Simulation summary

formula	space group	measured	method	formation energy per atom [eV/atom]
tetragonal Y10Pt5Bi	P4/nbm	-	DFT-r2SCAN	-1.0
C40 NbSi2	P6222	formation enthalpy = -32.1 kcal/mol (298 K)	DFT-r2SCAN	-0.5
triclinic Ti4AlGeSi6	P-1	-	DFT-r2SCAN	-0.5
KLiAgSbS4	P-421m	-	DFT-r2SCAN	-0.8
PtAu2	P-3m1	-	DFT-r2SCAN	0.0
trigonal Pd2S	P-3m1	-	DFT-r2SCAN	-0.2
tetragonal Ge9Se16F4	I-4	-	r2SCAN+rVV10	-0.7
tetragonal CaScMg7Sn	P4/nmm	-	DFT-r2SCAN	-0.1